Computed values

Within r²SCAN-L, Mg2Hf4CN (P-3m1) is found to have a density of states within about 0.2 eV of the Fermi energy of 0.490 states/eV per atom.
Within DFT (r2SCAN), MnFe4Pd2Ni (P4/mmm, no. 123) (-1.2% uniaxial strain along [100]) is found to have a density of states within about 0.2 eV of the Fermi energy of 0.622 states/eV per atom, a spin polarisation in the vicinity of the Fermi level of -56.85 %, a maximum site-projected spin moment of 3.563 Bohr magnetons, a strain energy per atom of 1.444 meV atom⁻¹ and an axial stress under uniaxial loading (tensile positive) of -2.933 GPa.
Sn2TiTe2Se4 (C2/m) (-1% biaxial strain in the (001) plane) was studied in SG4, where its density of states within about 0.2 eV of the Fermi energy equals 0.577 states/eV per atom.
Within AM05, Pd5ZnBi (P4/mmm, no. 123) is found to have a density of states within about 0.2 eV of the Fermi energy of 0.560 states/eV per atom.
CoNi3Ag2 (P3m1) was studied in DFT-PBEsol, where its density of states within about 0.2 eV of the Fermi energy equals 1.131 states/eV per atom, its spin polarisation in the vicinity of the Fermi level equals -69.00 % and its maximum site-projected spin moment equals 1.759 Bohr magnetons.
Within PBEsol+SOC, CoNi2 (P-3m1) is found to have a density of states within about 0.2 eV of the Fermi energy of 1.191 states/eV per atom, a maximum site-projected spin moment of 1.664 Bohr magnetons and a max. abs. orbital moment on a single atom of 0.071 Bohr magnetons.
Within HSE12s, WP4 (C2/c) is found to have a density of states within about 0.2 eV of the Fermi energy of 0.045 states/eV per atom.
KRuBi2O6 (R3) (-3.6% biaxial strain in the (0001) plane) was studied in GAM, where its density of states within about 0.2 eV of the Fermi energy equals 0.197 states/eV per atom, its spin polarisation in the vicinity of the Fermi level equals -81.04 % and its maximum site-projected spin moment equals 1.956 Bohr magnetons.
Within DFT (LDA), AlB2-type NbB2 (+3% shear strain between [11-20] and [0001]) is found to have a density of states within about 0.2 eV of the Fermi energy of 0.349 states/eV per atom and an average electron speed at the Fermi level of 8.088 10⁵ m/s.
Cs2CuNiCl6 (P-3m1) (on the lattice of Rb2CuNiCl6) was studied in WC, where its density of states within about 0.2 eV of the Fermi energy equals 0.446 states/eV per atom, its spin polarisation in the vicinity of the Fermi level equals 90.43 % and its maximum site-projected spin moment equals 1.363 Bohr magnetons.
Within r²SCAN+SOC, Hf5Cd4Al (P4/mmm, no. 123) is found to have a density of states within about 0.2 eV of the Fermi energy of 0.835 states/eV per atom.
Within DFT-PBEsol, RuAg2CuO4 (P2/m, no. 10) is found to have a density of states within about 0.2 eV of the Fermi energy of 0.374 states/eV per atom, a spin polarisation in the vicinity of the Fermi level of -11.86 % and a maximum site-projected spin moment of 1.145 Bohr magnetons.
Within v2-sregTM, Co2Ag3Al2 (C2/m) (-2.4% biaxial strain in the (001) plane) is found to have a density of states within about 0.2 eV of the Fermi energy of 0.589 states/eV per atom.
Within vdW-DF-cx, Au5Zn4Ge (P4/mmm, no. 123) is found to have a density of states within about 0.2 eV of the Fermi energy of 0.223 states/eV per atom.
Within v2-sregTM, ZrGa2-type TiAl2 (+4.5% shear strain between [001] and [010]) is found to have a density of states within about 0.2 eV of the Fermi energy of 0.439 states/eV per atom.
Within DFT (r2SCAN), SnZn3 (Pm-3m, no. 221) is found to have a density of states within about 0.2 eV of the Fermi energy of 0.335 states/eV per atom, a c11 of 110.3 GPa, a c12 of 49.04 GPa and a c44 of -0.04 GPa.
Within DFT-PBEsol, Al2Ir (I4_1/amd, no. 141) (on the lattice of Al2Cu) is found to have a density of states within about 0.2 eV of the Fermi energy of 0.380 states/eV per atom.
Within mBEEF, W2TaSe4Te2 (P3m1, no. 156) (on the lattice of W2VSe4Te2) is found to have a density of states within about 0.2 eV of the Fermi energy of 0.521 states/eV per atom.
Within r²SCAN+rVV10, Ta3Ni4 (I4/mmm, no. 139) is found to have a density of states within about 0.2 eV of the Fermi energy of 0.452 states/eV per atom.
CGe2Si5 (Pmm2, no. 25) was studied in DFT-PBEsol, where its density of states within about 0.2 eV of the Fermi energy equals 0.077 states/eV per atom.
Within DFT-PBEsol, ZrAu4 (I4/m, no. 87) is found to have a density of states within about 0.2 eV of the Fermi energy of 0.386 states/eV per atom.
Within DFT-PBEsol, Be2SnPbAs4 (I-4, no. 82) is found to have a density of states within about 0.2 eV of the Fermi energy of 0.033 states/eV per atom.
WMoGeSi3 (P4mm, no. 99) (+1.5% biaxial strain in the (001) plane) was studied in DFT-PBEsol, where its density of states within about 0.2 eV of the Fermi energy equals 0.099 states/eV per atom, its strain energy per atom equals 9.084 meV atom⁻¹ and its mean biaxial stress (tension positive) equals 6.979 GPa.
FeCo2PdNi4 (P-4m2) was studied in DFT (r2SCAN), where its density of states within about 0.2 eV of the Fermi energy equals 0.706 states/eV per atom, its spin polarisation in the vicinity of the Fermi level equals -61.60 % and its maximum site-projected spin moment equals 3.003 Bohr magnetons.
In experiments on Ag (Fm-3m), the shear modulus is 30.3 GPa (293 K, isotropic aggregate), the Young's modulus is 83 GPa (bulk reference value), the C11 is 122.2 GPa (fcc, single crystal, 298 K, adiabatic) and the C12 is 90.7 GPa (fcc, single crystal, 298 K). Within DFT (r2SCAN), Ag is found to have a density of states within about 0.2 eV of the Fermi energy of 0.258 states/eV per atom, an average electron speed at the Fermi level of 14.71 10⁵ m/s, a polycrystalline shear modulus in the Voigt-Reuss-Hill approximation of 30.09 GPa, a polycrystalline Young's modulus (Hill) of 82.38 GPa, a c11 of 126.0 GPa and a c12 of 94.13 GPa.
Within WC, ReFeCoGe (F-43m, no. 216) is found to have a density of states within about 0.2 eV of the Fermi energy of 0.893 states/eV per atom, an average electron speed at the Fermi level of 2.314 10⁵ m/s, a spin polarisation in the vicinity of the Fermi level of 16.61 % and a maximum site-projected spin moment of 1.588 Bohr magnetons.
PuCo2 (Fd-3m, no. 227) was studied in DFT (LDA) (remark: doubtful), where its density of states within about 0.2 eV of the Fermi energy equals 2.466 states/eV per atom, its spin polarisation in the vicinity of the Fermi level equals 68.55 % and its maximum site-projected spin moment equals 4.304 Bohr magnetons.
Within vdW-DF-cx, Ba2Cu2PSbF2 (P4mm) is found to have a density of states within about 0.2 eV of the Fermi energy of 0.356 states/eV per atom.
Pd3Se4 (C2/m, no. 12) (-1% uniaxial strain along [100]) was studied in GAM, where its density of states within about 0.2 eV of the Fermi energy equals 0.484 states/eV per atom.
Within DFT (LDA), GeSc2Te4 (R-3m, no. 166) is found to have a density of states within about 0.2 eV of the Fermi energy of 1.050 states/eV per atom and an E − E(R3m) of 603.5 meV atom⁻¹.
Within PBEsol+SOC, Cu3In (Fm-3m, no. 225) is found to have a density of states within about 0.2 eV of the Fermi energy of 0.269 states/eV per atom and an average electron speed at the Fermi level of 12.27 10⁵ m/s.
Nb2WMo5 (Imm2, no. 44) was studied in hybrid DFT (HSE06), where its density of states within about 0.2 eV of the Fermi energy equals 0.377 states/eV per atom.